First-principles data

According to HSE06@PBE, orthorhombic Ba₂SiO₄ (Pnma) (external pressure of 8 GPa) has a computed smallest direct gap of 6.853 eV. At the HSE03 level, SnZrPb₂O₆ (Amm2) shows a computed smallest direct gap of 3.122 eV.